{"compound": "oxidation of the Si–Ge bond in Si(OSiH₃)₂(GeH₃)-GeH₃ (a cluster model of native-oxide-covered SiGe) by aqueous peracetic acid", "system": "multistep oxidation in 1 M etchant with 3 extra explicit solvent waters", "method": "r²SCAN-D4/SMD//B3LYP-D4", "remark": "this method missed its lab check; the change with temperature is unreliable; ωB97M-V's barriers for Ge and SiGe are far above those from measured etch rates", "per-bond log10 TST rate (rate in s⁻¹) for 1 M etchant at T = 80 °C": 2.9}
{"compound": "4H-silicon carbide", "system": "substitutional Mg impurity at the C site (Mg_C), 4H phase, k site of the C sublattice, charge state 0, Mg relaxed off-center as in a vacancy–interstitial complex, averaged over crystal directions", "method": "r²SCAN + T-matrix and Boltzmann transport", "remark": "this method missed its lab check", "κ_lat(300 K) at a defect concentration of 1×10¹⁷ cm⁻³ [W/m-K]": 427, "lattice thermal conductivity at room temperature for a defect concentration of 1 × 10¹⁸ cm⁻³ [W/m-K]": 412, "lattice heat conductivity for 1 × 10¹⁹ defects per cubic centimeter at room temperature [W/m-K]": 322, "lattice thermal conductivity at room temperature for a defect concentration of 1 × 10²⁰ cm⁻³ [W/m-K]": 165}